Within r2SCAN+rVV10, W(NtBu)2(NMe2)2 adsorbed on a free monolayer of MoS2, with one top S in 16 missing (adsorbed as the whole molecule, 0.72 per square nanometre) (remark: the gap nearly closes, so it's sensitive to the cell and method) is found to have a shortest adsorbate-surface H(ads)···S(surf) contact (non-bonded) of 2.87 angstrom.